Task: estimate the r²SCAN+rVV10 result for monoclinic (P21/c) ZrO2 with Ga on 3.12% of the cation sites, Sc on 3.12% of the cation sites and compensating vacancies on 1.56% of the O sites (stress-free, one quasi-random Zr30GaScO63 cell).
Answer: mean Bader charge of Ga 1.99 e, mean Bader charge of Zr 2.68 e, mean Bader charge of Sc 2.13 e and mean Bader charge of O -1.34 e